PBEsol run on TaNb6Mo2 [C2/m] finished: bulk modulus = 203 GPa